DFT results

Pb₄HgSe₂Te₃ (space group R3m)
functional: r2SCAN
average volume per atom: 31.7 Å^3/atom

intermetallic Ta₄Cu (space group Fmmm)
functional: r2SCAN
average volume per atom: 16.8 Å^3/atom